crystal & space group & functional & p-type doping limit above the valence-band top [eV] & n-type doping limit below the conduction-band bottom [eV] \\
\hline
monoclinic BiIn3S6 & P21/m & the study of doping limits (r2SCAN+rVV10, against HSE06's band edges) & 0.79 & 0.41 \\